alpha-Ti3SiC2 by DFT-PBE → magnetic moment per atom 0.00 Bohr magnetons per atom
CsCeCdSe3 [Cmcm] by DFT-r2SCAN (remark: in its own antiferromagnetic order) → magnetic moment per atom 0.00 Bohr magnetons per atom
skutterudite Ru4EuSb12 by HSEsol → magnetic moment per atom 0.41 Bohr magnetons per atom [experiment: saturation moment per atom 0.429 μB (filled skutterudite, single crystal, printed per Eu)]
alpha-Fe2SiO4 by r2SCAN+D3 (remark: D3 may have made this false; in its own antiferromagnetic order) → magnetic moment per atom 0.00 Bohr magnetons per atom